Calculated properties

Na3AsSe3 (space group P213), (110) surface by r2SCAN+rVV10 => surface energy per unit area 0.39 J/m²
half-Heusler HfRhAs by HSE => theoretical energy gap 1.03 eV